When tetragonal Pd3LaSi (P4mm) is calculated with r²SCAN, the reflectivity at 450 nm is 46 %, the reflectivity at 550 nm is 47 %, the reflectivity at 633 nm is 57 % and the reflectivity at 650 nm is 59 %.

We ran HSE on monoclinic EuN2H6Cl2 (C2/m) and found that its calculated band gap is 2.8 eV.

We ran r²SCAN+U shifted to the HSE06 gap on trigonal UInMgCl6 (P-31c) and found that its ordinary index no at 589 nm (E ⊥ c) is 1.87 and its RI at 589 nm (along c) is 1.85.

We ran r²SCAN on NbFe4Au (F-43m) and found that its Bader volume averaged over Nb sites is 14.2 Å³, its Bader volume averaged over Fe sites is 11.8 Å³ and its Bader volume averaged over Au sites is 19.6 Å³.

When cubic FeBa2SbO6 (Fm-3m) is calculated with r²SCAN+U, the Bader volume averaged over Ba sites is 20.8 Å³, the Bader volume averaged over Fe sites is 7.7 Å³, the Bader volume averaged over Sb sites is 8.8 Å³ and the Bader volume averaged over O sites is 12.6 Å³.

We ran r²SCAN+rVV10 shifted to the HSE06 gap on BaGa2Se4 (I422) and found that its refractive index n (λ → ∞) is 2.37, its ε_inf is 5.60, its real part of the complex refractive index at 589 nm is 2.49, its optical birefringence (λ → ∞) is 0.161, its birefringence (λ = 589 nm) is 0.191 and its Abbe no. is 14.

When cubic PaTl2SbO6 (Fm-3m) is calculated with r²SCAN, the volume per atom is 15 Å3/atom.

When hexagonal Ir2K3H9 (P63/mmc) is calculated with r²SCAN shifted to the HSE06 gap, the refractive index n (λ → ∞) is 1.81, the ε_inf is 3.27, the real part of the complex refractive index at 589 nm is 1.85, the optical birefringence (λ → ∞) is 0.184, the birefringence (λ = 589 nm) is 0.206 and the Abbe no. is 24.

When BaMoAsO6 (P312) is calculated with r²SCAN+U, the in-plane (ab) hole effective mass is 3.0 m_0 and the hole effective mass along c is 20 m_0.

When tetragonal Cu6La2P5 (I4/mmm) is calculated with r²SCAN, the La 5d PDOS per atom integrated over occupied states is 2.1, the La 4f PDOS per atom integrated over occupied states is 0.2, the band center ε_4f − EF of occupied La states is -1.80 eV, the Cu 3d PDOS per atom integrated over occupied states is 9.7, the band center ε_3d − EF of occupied Cu states is -3.49 eV and the P 3p PDOS per atom integrated over occupied states is 4.0.

We ran r²SCAN on orthorhombic Pt2Mg3Y (Pmc21) and found that its E_f is -0.9 eV atom⁻¹.

We ran r²SCAN+rVV10 on tetragonal Cd2Mg2RbSb3 (P-4m2) and found that its volume per atom is 31 Å3/atom.

We ran r²SCAN on orthorhombic Ag2Co2La5 (Cmce) and found that its electronic DOS at the Fermi energy is 0.80 per eV per atom.

We ran r²SCAN on tetragonal Ni2MnCr (I4/mmm) and found that its E_f is -0.2 eV atom⁻¹.

We ran r²SCAN+rVV10 on triclinic C14H28Cu2O20 (P-1) and found that its E_f is -0.8 eV atom⁻¹.

We ran r²SCAN+rVV10 on monoclinic TlCsAs (C2/m) and found that its E_f is -0.4 eV atom⁻¹.